First-principles data

r²SCAN+rVV10 run on Li2In2Sn (P-3m1) finished: formation energy from the elements = -0.23 eV per atom